Mg4Ag3Au (space group Im-3m, cubic), neutral antisite magnesium on the gold sublattice, cell size N_atoms = 64 | PBEsol | density of electronic states g(E) within roughly 0.4 eV on either side of the Fermi level: 0.282 states/eV per atom